A Zn atom (bonded to 5 O; 3.93 Å from the defect) at an O vacancy holding two H (charge +2; as one H on metal and a hydroxyl; the missing O was bonded to 1 In and 2 Ga; nearest metals Ga at 1.9 Å, Ga at 2.1 Å, In at 2.3 Å, Zn at 2.9 Å and Zn at 3.1 Å) in amorphous InGaZnO4 was studied in r²SCAN (remark: not checked against measurements; a learned potential made the glass; includes a lasting rearrangement of the glass; without the cell's charged background, about 0.2 eV higher per unit of positive charge; with the core hole its sign may differ), where its initial-state zinc 1s core-electron binding energy minus its mean value in the film without defects equals -0.18 eV and its Zn 1s binding energy shift in the initial-state approximation, relative to the same atom without the defect equals -0.18 eV.